Computed values

| compound | symmetry | case | theory | remark | result |
|---|---|---|---|---|---|
| C8H6N2O2Te4 | P-1 | +3% biaxial strain in the (010) plane, other dimensions held | rVV10 | - | total energy per atom referenced to zero strain 2.505 meV per atom; average in-plane stress (tensile positive) 0.786 GPa |
| CdTeMoO6 | P-42_1m | +3% uniaxial strain along [110] | r²SCAN+rVV10 | - | total energy per atom referenced to zero strain 4.462 meV per atom; applied uniaxial stress (σ > 0 for tension) 3.397 GPa |
| In4AlP4Sb | Imm2 | +1.5% biaxial strain in the (001) plane | LAK | - | total energy per atom referenced to zero strain 3.297 meV per atom; average in-plane stress (tensile positive) 1.370 GPa |
| perovskite Ti3AlN | - | +1.2% uniaxial strain along [001] | r²SCAN-L | doubtful | total energy per atom referenced to zero strain -0.562 meV per atom |